Computed values

planar-constrained hexagonal h-AlN with 16.7% of the cations replaced by Y, lattice-matched in plane to wurtzite (0001), biaxially strained by +2%, one SQS supercell (Al40Y8N48) by HSE06 on r2SCAN+rVV10 geometries (remark: not checked against measurements) => energy relative to the wurtzite film 270.9 meV per formula unit
the reaction cyclo[C(CHCH)CHCHCHCH]* + O* → cyclo[C(CHC)CHCHCHCH]* + OH* on Rh(111) by harmonic transition-state theory on RPBE//rev-vdW-DF2 => log10 of the forward rate constant in s⁻¹ (200 °C, per site at unit coverages) 0.1, log10 of the forward rate constant in s⁻¹ (300 °C, per site at unit coverages) 2.4, log10 of the forward rate constant in s⁻¹ (400 °C, per site at unit coverages) 4.1, log10 of the backward rate constant in s⁻¹ (300 °C, per site at unit coverages) 4.6
scandium trialuminide (Al3Sc) (Pm-3m, cubic), tantalum replacing scandium (TaSc) by LAK + defect scattering theory (remark: not checked against measurements) => residual resistivity in the dilute limit 5.60 μΩ cm per at.%
a-HfO2 slab with 6.7 surface OH per nm², reaction Ru(tmm)(CO)3 → Ru(tmm)(CO)2* + CO (Ru(tmm)(CO)3 = tricarbonyl(trimethylenemethane)ruthenium) at a full inhibitor layer of (dimethylamino)trimethylsilane (bound by SiMe3(NMe2) + H* → SiC3H9* + C2H7N; 2.5 per nm²), less one molecule per cell,, A = 1.19 nm² per cell by optB88-vdW//r2SCAN+rVV10 (remark: not checked against measurements; an unconfirmed saddle; one patch of a glass that a learned potential made; the top may be a constrained point on the way into the layer) => transition-state energy (relative to the separated reactants) 0.95 eV, activation barrier (from the adsorbed state) 1.91 eV, shift of the transition-state energy by the inhibitor (inhibited less uninhibited surface, each at its best site) 0.37 eV
rutile TiO2 with 1 B for Ti and 1 F for O in 8 formula units, lowest arrangement found, stress-free, space group P1, the ideal rutile cell's axes a ≤ b by PBEsol on r2SCAN+rVV10 geometries (remark: not checked against measurements) => mean Born effective charge of O along a -2.74 e, mean Born effective charge of O along b -2.63 e, mean Born effective charge of O along c -3.36 e, mean Born effective charge of F along a -1.79 e, mean Born effective charge of F along b -1.94 e, mean Born effective charge of F along c -1.50 e
dissociation of adsorbed Al(CH3)Br into adsorbed Al(CH3) and Br on Mo(111) by rev-vdW-DF2 => Al-Br distance in the transition state (breaking bond) 3.84 Å, magnitude of the transition state's imaginary frequency (rigid slab) 34 cm-1, net Bader charge on the adsorbate in the transition state -0.23 e, zero-point correction to the forward barrier -0.01 eV
aqueous oxidation of the Si-Sb bond of SiH2(OH)-SbH2 (a cluster model of antimony-doped silicon) by H2O2, with 3 extra water molecules treated explicitly, 1 mol L⁻¹ etchant, oxidation via a multistep mechanism by ωB97M-V/C-PCM//B3LYP-D4 (remark: this method missed its lab check) => Gibbs energy of the reactant complex relative to the separated reactants (25 °C) 28.9 kJ/mol, Gibbs energy of the first intermediate relative to the separated reactants (adduct, 25 °C) 79.9 kJ/mol, Gibbs energy of the second transition state relative to the separated reactants (Si-Sb breaks, 25 °C) 72.8 kJ/mol, Gibbs energy of the second intermediate relative to the separated reactants (with the bond broken and a new group on the center, 25 °C) 66.3 kJ/mol, Gibbs energy of the third transition state relative to the separated reactants (Sb-O forms, O-O breaks and H transfer, 25 °C) 88.8 kJ/mol, Gibbs energy of the product complex relative to the separated reactants (25 °C) -399.6 kJ/mol
a-GaZnO (Ga:Zn = 1:2), Zn atom (neighbours O at 1.86, 1.92 and 1.95 Å; nearest metal Zn at 2.73 Å; 2.51 Å from the defect) at an O vacancy (charge +2; the missing O was bonded to 4 Zn; nearest metals Zn at 2.1 Å, Zn at 2.4 Å, Zn at 2.5 Å, Zn at 2.9 Å and Ga at 3.0 Å) by DFT (r2SCAN) (remark: not checked against measurements; a learned potential made the glass; includes a lasting rearrangement of the glass; without the cell's charged background, about 0.2 eV higher per unit of positive charge; with the core hole its sign may differ) => initial-state Zn 1s binding-energy shift (relative to its element's mean in the defect-free film) 0.84 eV, initial-state Zn 1s binding-energy shift (relative to the same atom without the defect) 0.89 eV
clean ruthenium (0001) surface, HfCl4 adsorbed on a full inhibitor layer of N,N-dimethylaniline (bound by PhNMe2 → C8H10N* + ½ H2; 1.9 per nm²), A = 1.57 nm² per cell by r2SCAN+rVV10 (remark: not checked against measurements) => molecular adsorption energy (negative if bound) -0.70 eV
Si(100)-(2×1), with one H on each dimer atom, surface Si atom (bonded to 3 Si, and to Sn of the adsorbate; level with the adsorbate-free surface's top heavy atom) beside the adsorbed product of the step Si-H* + Sn(NMe2)4 → Si-Sn(NMe2)3* + HNMe2, coverage 0.85 per nm² by HSE06 ΔSCF on r2SCAN+rVV10 geometries (remark: its lab check passed, but had no case like this; the product may have lower forms) => core-level Si 2p3/2 binding energy (from the vacuum level of the adsorbate-free surface, calibrated to one measured line) 104.09 eV, core-level Si 2p3/2 binding-energy shift (relative to the substrate's own line) 0.18 eV
niobium disilicide (NbSi2) (P6_222, hexagonal), freestanding [2-1-10]-oriented nanowire, 0.48 nm in diameter,, 6-atom Nb2Si4 repeat unit by DFT (r2SCAN) (remark: partly reconstructed from the ideal cut) => mean change in bond length on relaxing from the ideal cut -2.5 %, largest distance between nuclei across the wire 3.2 Å
gas-phase diatomic WF dissociating to W + F by CCSD(T)//ωB97X-D3(BJ) (remark: not checked against measurements; a ground state's spin is unsure) => bond dissociation energy at 0 K 5.34 eV
Dy-doped antipolar orthorhombic Pbca ZrO2 with 6.25% Dy on the cation sites and 1.56% charge-compensating O vacancies on the O sites, fully relaxed, single Zr30Dy2O63 SQS by DFT (LDA) (remark: not checked against measurements) => energy relative to the polar Pca21 phase -8.4 meV per formula unit
cobalt (Co) (P6_3/mmc, hexagonal), relaxed [2-1-10] tensile loading at a fixed hydrostatic pressure of −2 GPa, stress and strain measured from equilibrium at that pressure by RPBE (remark: not checked against measurements; the functionals may not fail in the same way) => ideal tensile strength (first peak of the true stress) 8.47 GPa, engineering tensile strain at the peak stress 6.8 %
reaction Pt(CH3)3Cp(g) + 1/3 Si3H8(g) → PtSi(s) + CpH(g) + 3/2 C2H4(g) + 7/3 H2(g) by ωB97M(2) with measured sublimation enthalpies and rev-vdW-DF2's formation energy of the solid (remark: the same calculation in ωB97M-V missed its lab check) => reaction enthalpy at 298 K -1.53 eV
Ti(N(CH3)2)3Cp adsorbed on Al-terminated γ-TiAl(110) by rev-vdW-DF2 (remark: this method missed its lab check on binding energies) => harmonic free energy of adsorption at 10 Pa (200 °C) 0.60 eV, harmonic free energy of adsorption at 10 Pa (300 °C) 0.92 eV, harmonic free energy of adsorption at 10 Pa (400 °C) 1.25 eV
the gas-phase dissociation GaCpMe2⁻ (rearranged) → GaMe2⁻ + Cp by ωB97M-V//ωB97X-D3(BJ) (remark: not checked against measurements) => dissociation energy at 0 K 2.05 eV
a single Cu adatom at a B step (with a triangular microfacet), with Al in every second site of its edge, of Cu(111) by transition-state theory on RPBE with r2SCAN+rVV10's prefactor (remark: the same calculation in r2SCAN+rVV10 missed its lab check on barriers; the added element's arrangement is assumed; only a scale, as the barrier is under 3 kT) => rate per path of hopping on the terrace (25 °C) 1.6e+11 s⁻¹, rate per path of hopping on the terrace (100 °C) 2.6e+11 s⁻¹, rate per path of hopping on the terrace (250 °C) 4.7e+11 s⁻¹, rate per path of hopping on the terrace (400 °C) 6.5e+11 s⁻¹
dissociative electron ionisation of an isolated CoCl2(NH3) molecule into CoCl2⁺, neutral NH3 and 2 outgoing electrons by B2GP-PLYP-D3(BJ)//ωB97X-D3(BJ) (remark: not checked against measurements) => thermochemical threshold energy at 0 K 11.72 eV
the reaction SiCH3* → CH3* + Si* on Co/Si-terminated CoSi(100) precovered with 7.7 O per nm², 1.17 nm² cell by harmonic transition-state theory on r2SCAN+rVV10//rev-vdW-DF2 (remark: the same calculation in rev-vdW-DF2 missed its lab check on clean surfaces' barriers; the surface itself rearranges; the energy of spin polarization is rev-vdW-DF2's; the layer rearranges into a lower form than its reference; the layer has a lower arrangement that the search missed; counts from the reactant's rearranged layer; the slab's lower magnetic state isn't used) => log10 of the forward rate constant in s⁻¹ (200 °C) -4.6, log10 of the forward rate constant in s⁻¹ (300 °C) -1.7, log10 of the forward rate constant in s⁻¹ (400 °C) 0.4, log10 of the backward rate constant in s⁻¹ (300 °C, per site at unit coverages) -0.2
ZrCuSn (Pnma), r2SCAN structure, axes b < a < c by r2SCAN+SOC + Boltzmann transport with a constant mean free path (remark: not checked against measurements) => transverse orbital magnetoresistance Δρ/ρ (averaged over three axes, with field times mean free path at 100 T nm) 2.0 %, transverse orbital magnetoresistance Δρ/ρ (averaged over three axes, with field times mean free path at 1000 T nm) 44 %, longitudinal orbital magnetoresistance Δρ/ρ (averaged over three axes, with field times mean free path at 100 T nm) 0.69 %, longitudinal orbital magnetoresistance Δρ/ρ (averaged over three axes, with field times mean free path at 1000 T nm) 17 %
P substituting for Al at the metastable form of the coincidence interface of IrAl(110) with O-terminated α-quartz SiO2(0001), A = 1.27 nm² per solute, coincidence lattice of 10:6 surface meshes, azimuthal rotation 0°, SiO2 strained by 1.4% and -0.6% by DFT (r2SCAN) (remark: this method missed its lab check; an idealized interface, with no sites tried inside the SiO2; the partner has distorted; the clean interface may be only metastable; the host has moments that may be an artifact; the conductor would break within itself first; the fracture surfaces are metastable; the bare oxygen-rich face may have a lower form) => Rice-Wang change in the work of separation per solute atom (negative if embrittling) (solute on the IrAl fracture surface) -2.07 eV, change in the work of separation per area (solute on the IrAl fracture surface) -0.26 J/m²
transition state in the aqueous cleavage of the Si-O bond of SiH3-OSiH3 (a cluster model of hydrogen silsesquioxane) by water (helped by H3PO4), 3 further explicit waters, etchant at 1 mol/L, direct path with no adduct; at this point: Si-O forms, Si-O breaks and 3 H transfers by B3LYP-D4/C-PCM => Si-O distance (bond to the leaving group) 2.054 Å, magnitude of the imaginary frequency 514 cm-1, Si-O distance (forming bond) 1.833 Å, angle between the forming bond and the bond to the leaving group 178 degrees
surface decomposition of SiClF3* to SiF3* + Cl* on the Si termination of Mo5Si3(110) by harmonic transition-state theory on RPBE//rev-vdW-DF2 (remark: the reactant is unbound in this method, so this means little) => log10 of the forward rate constant in s⁻¹ (200 °C) 3.4, log10 of the forward rate constant in s⁻¹ (300 °C) 4.8, log10 of the forward rate constant in s⁻¹ (400 °C) 5.9